tantalum tin antimonide (Ta6SnSb) (Pm-3, no. 200) by MS2 (remark: doubtful: the cell and its end members may not have kept one structure) → ΔH_mix relative to Ta3Sb (Pm-3n) and Ta3Sn (Pm-3n) -4.448 meV/atom